DFT results

Calculations on the etch step (*O)SiF3 + Cl(g) → *O• + SiClF3(g) (Cl• breaking the last Si-O back bond, from the Si side; once the site has reacted with 2 HF) on α-cristobalite SiO2(101) with 4.9 F per nm² (1.63 nm² cell) with transition-state theory on HSE06-D3(BJ)//r2SCAN+rVV10 with a ωB97M-V cluster correction (remark: r2SCAN+rVV10 missed its lab check on barriers; semilocal DFT tends to lower or remove radicals' barriers) yield a log10 k (k in s⁻¹) at 25 °C, starting from the adsorbed state of -16.5 and a log10 k (k in s⁻¹) at 250 °C, starting from the adsorbed state of -3.9.